{"compound": "CdO", "space_group": "Fm-3m", "system": "Lu substituting for Cd, 12.5% Lu", "method": "r2SCAN", "unit-cell parameter a [Å]": 4.756, "mean distance between the dopant and its 6 nearest neighbours [Å]": 2.285, "volumetric strain based on volume per atom [%]": 2.031}
{"compound": "L12 TiRh3", "system": "substitutional Al on the Ti site, 1 in every 8 substituted", "method": "r2SCAN", "unit-cell parameter a [Å]": 3.818, "mean distance between the dopant and its 12 nearest neighbours [Å]": 2.692, "volumetric strain based on volume per atom [%]": -0.222}
{"compound": "Mg2La3In", "space_group": "C2/m, no. 12", "system": "substitutional Hg on the In site, 1 in every 4 substituted", "method": "r2SCAN", "unit-cell parameter a [Å]": 5.580, "length of lattice vector b [Å]": 16.82, "c-axis length [Å]": 3.988, "mean distance between the dopant and its 8 nearest neighbours [Å]": 3.387, "volumetric strain based on volume per atom [%]": -0.526}
{"compound": "Ca6Pd2Ge", "space_group": "P31m, no. 157", "system": "substitutional Pt on the Pd site, 1 in every 6 substituted", "method": "r2SCAN", "unit-cell parameter a [Å]": 7.806, "c-axis length [Å]": 4.674, "mean distance between the dopant and its 9 nearest neighbours [Å]": 3.149, "volumetric strain based on volume per atom [%]": -0.556}
{"compound": "molybdenum monophosphide (MoP)", "space_group": "I41md, no. 109", "method": "r2SCAN", "unit-cell parameter a [Å]": 3.211, "c-axis length [Å]": 11.21, "theoretical density [g/cm^3]": 7.293, "average nearest-neighbor distance [Å]": 2.450, "closest atom–atom distance [Å]": 2.450, "observed": "MoP (hexagonal, P-6m2): density = 7.34 g/cm³ (298 K)"}
{"compound": "LaScGa2", "space_group": "P4/mmm, no. 123", "system": "substitutional Li on the Ga site, 5% Li doping", "method": "r2SCAN", "unit-cell parameter a [Å]": 3.555, "c-axis length [Å]": 7.122, "mean distance between the dopant and its 13 nearest neighbours [Å]": 3.208, "volumetric strain based on volume per atom [%]": 0.239}
{"compound": "VCl3", "space_group": "P-31m", "method": "HSE06+D3", "unit-cell parameter a [Å]": 6.055, "c-axis length [Å]": 5.967, "theoretical density [g/cm^3]": 2.757, "average nearest-neighbor distance [Å]": 2.380, "average layer-to-layer distance [Å]": 5.967, "observed": "VCl3 (R-3): density = 2.82 g/cm³ (293 K, pyknometry)"}
{"compound": "dysprosium oxysulfide (Dy2O2S)", "space_group": "P-3m1, no. 164", "method": "PBEsol", "unit-cell parameter a [Å]": 3.755, "c-axis length [Å]": 6.506, "theoretical density [g/cm^3]": 8.133, "average nearest-neighbor distance [Å]": 2.361, "closest atom–atom distance [Å]": 2.243, "observed": "a = 3.803, c = 6.603 Å (La2O3 type), density = 7.88 g/cm³ (X-ray)"}
{"compound": "SrNi2In2", "space_group": "C2/m, no. 12", "method": "r2SCAN", "unit-cell parameter a [Å]": 10.72, "length of lattice vector b [Å]": 4.128, "c-axis length [Å]": 4.985, "theoretical density [g/cm^3]": 6.758, "average nearest-neighbor distance [Å]": 2.625, "lattice angle β of the conventional cell [°]": 104.4}
{"compound": "Cr2TiW2N5", "space_group": "P3m1", "method": "PBEsol", "unit-cell parameter a [Å]": 2.795, "c-axis length [Å]": 13.49}
{"compound": "CaCo2As2", "space_group": "Cmme, no. 67", "method": "PBEsol", "unit-cell parameter a [Å]": 5.721, "length of lattice vector b [Å]": 5.725, "c-axis length [Å]": 9.369}
{"compound": "stannite-type AZTS", "system": "substitutional Pt on the Ag site, 1 in every 8 substituted", "method": "r2SCAN", "unit-cell parameter a [Å]": 5.480, "c-axis length [Å]": 12.08, "mean distance between the dopant and its 4 nearest neighbours [Å]": 2.372, "volumetric strain based on volume per atom [%]": -1.102}
{"compound": "Al2BP2As", "space_group": "P3m1, no. 156", "system": "substitutional Sb on the P site (next to 1 B), 1 in every 18 substituted", "method": "r2SCAN", "unit-cell parameter a [Å]": 3.731, "c-axis length [Å]": 9.273, "d_avg (doped site to nearest atom) [Å]": 2.215, "volumetric strain based on volume per atom [%]": 1.480}
{"compound": "CaZn4Al2", "space_group": "I4/mmm, no. 139", "system": "substitutional Ga on the Al site, 1 in every 8 substituted", "method": "r2SCAN", "unit-cell parameter a [Å]": 6.809, "c-axis length [Å]": 5.156, "mean distance between the dopant and its 10 nearest neighbours [Å]": 2.766, "volumetric strain based on volume per atom [%]": 0.330}
{"compound": "rock-salt GaTe", "space_group": "Fm-3m", "system": "B substituting for Te, 6.25% B", "method": "PBEsol", "unit-cell parameter a [Å]": 5.729, "mean distance between the dopant and its 6 nearest neighbours [Å]": 2.290, "volumetric strain based on volume per atom [%]": -3.565}
{"compound": "KNa2VO4", "space_group": "I-42m, no. 121", "system": "substitutional Hg on the Na site, 1 in every 8 substituted", "method": "r2SCAN", "unit-cell parameter a [Å]": 5.777, "c-axis length [Å]": 7.328, "mean distance between the dopant and its 4 nearest neighbours [Å]": 2.490, "volumetric strain based on volume per atom [%]": 2.457}